DFT results

Task: estimate the DFT-HSE06 result for triclinic K2NbO4H [P1].
Answer: calculated least direct gap 4.68 eV

Q: What does DFT-HSE06 give for monoclinic arsenic trisulfide [P21]?
A: The calculated least direct gap is 2.56 eV.
Experiment gives As2S3 (phase not stated) a smallest direct gap of 2.9 eV (single crystal, 10 K, strong direct-transition edge, optical absorption).

Q: What does DFT-HSE06 give for rhombohedral NbGaPb2O6 [R3m]?
A: The calculated least direct gap is 3.50 eV and the calculated band gap with spin-orbit coupling is 3.46 eV.

Q: What does r2SCANh give for orthorhombic SnRe3As6 [Cmce]?
A: The calculated least direct gap is 1.40 eV and the density is 10.86 g/cm³.

Q: What does DFT-HSE06 give for rhombohedral PtPbS [R3]?
A: The calculated least direct gap is 0.69 eV and the density is 11.91 g/cm³.

Task: estimate the DFT-HSE06 result for HgSb2O6 [P-31m].
Answer: calculated least direct gap 2.99 eV, density 7.50 g/cm³ and energy above competing phases -34 meV/atom

Task: estimate the r2SCAN+rVV10 result for triclinic In3TlRbBr5 [P1].
Answer: calculated least direct gap 2.14 eV

Q: What does DFT-r2SCAN give for rhombohedral tricalcium tungstate [R3]?
A: The calculated least direct gap is 3.98 eV.